DFT results

SCAN gives In5GaP3As3 (Cm) a formation energy referenced to the Cm phases of In2PAs and Ga2PAs of 11.45 meV per atom.
revPBE predicts that InGa5P3As3 (Cm) (remark: doubtful: it includes the strain energy of another functional's geometry) has a formation energy referenced to the Cm phases of In2PAs and Ga2PAs of 10.07 meV per atom.